Calculated properties

* BaMg2AgSi [I4mm], neutral Si-on-Ag antisite, 25-atom supercell: vdW-DF-cx density of states within about 0.4 eV of the Fermi level 0.387 states/eV per atom
* TaRhSi [Pnma]: SOGGA11 density of states within about 0.4 eV of the Fermi level 0.341 states/eV per atom